Within rigid-ion Morse (force field), ordered Zn<sub>2</sub>Ge<sub>0.5</sub>Si<sub>0.5</sub>O<sub>4</sub> in P3m1, no. 156 is found to have a Hill shear modulus of 36.73 GPa, a Young's modulus E in the Hill approximation of 99.64 GPa, an elastic modulus C<sub>11</sub> of 140.0 GPa, an elastic modulus C<sub>12</sub> of 99.03 GPa, an elastic modulus C<sub>13</sub> of 66.01 GPa and an elastic modulus C<sub>33</sub> of 339.0 GPa.

Within PBEsol, ordered Sr<sub>0.5</sub>Ba<sub>0.5</sub>ZrO<sub>3</sub> in Pmm2, no. 25 is found to have a unit-cell edge length a of 4.155 Å, a unit cell dimension b of 8.303 Å, a unit-cell edge length c of 4.173 Å, a calculated density of 5.807 g/cm3 and an average nearest-neighbor distance ⟨d<sub>NN</sub>⟩ of 2.209 Å.

Within optB88-vdW, rhombohedral lanthanum aluminum oxide ((0001)-plane biaxial strain: +0.8%) is found to have an elastic strain energy of 1.835 meV/atom and a half-trace of the in-plane stress tensor (compression negative) of 3.295 GPa.

Within PET-OMat-S (machine-learned potential), Cs2Au2Br5Cl in Fmm2 is found to have a ΔH<sub>f</sub> of -1.08 eV atom⁻¹.